hybrid DFT (HSE06) predicts that Fr2 O2 Pt1 (I4/mmm, tetragonal) has a theoretical band gap E_g of 2.92 eV.